r2SCAN+rVV10//rev-vdW-DF2 run on SiH3 adsorbed on (112)-oriented, Si-terminated tetragonal MoSi2 after prior adsorption of 14.5 F atoms/nm², periodic surface cell of 1.24 square nanometres (remark: the same calculation in rev-vdW-DF2 missed its lab check on clean surfaces; the surface itself rearranges; the layer rearranges into a higher form than its reference, and a lower one may exist; an adsorbed state may be short-lived; the layer has a lower arrangement that the search missed; may include a further rebuilding of the surface) finished: formation energy referenced to gas-phase SiH4 and H2 = -0.05 eV, coverage-induced change in adsorption energy from the clean surface (positive if weaker) = 0.80 eV
r²SCAN run on one F atom replacing one O atom in amorphous In-Ga-Zn oxide (In:Ga:Zn atomic ratio 3:1:2), n-type limit (E_F at the CBM), ½F2 and ½O2 reservoirs, O site with pre-defect bonds to In of 2.08, 2.16, 2.20 and 2.28 Å (remark: a learned potential made the glass; not checked against measurements; one site in one model) finished: formation energy of the defect in the +1 charge state = -0.81 eV